DFT results

Within RPBE, trivalent Ge center back-bonded to two Ge atoms and one O atom near the Ge(001)/GeO₂ interface (0.9 Å into the Ge from interface 1, total charge 0, reaction: among the atoms of Ge-H + HCl, a step that breaks Ge-H and O-H and forms Ge-Cl and H-H) (remark: one path at one site in one model; not checked against measurements) is found to have a reactant-state energy measured from the neutral passivated site and a gas-phase HCl molecule at infinite separation of 1.12 eV.